At the r²SCAN+rVV10 level, a shorted capacitor of wurtzite AlN (0001) between Cr(001) electrodes (8 cation planes thick, bcc Cr strained to fit the film, abrupt single-domain model, at the interface that the polarization points toward) (remark: not checked against measurements) shows a number of contacts per unit area between film Al and electrode Cr atoms of 37.7 per nm², a shortest Al(film)–Cr(electrode) distance of 2.59 Å and an average contact length d_avg from aluminum in the film to chromium in the electrode of 2.79 Å.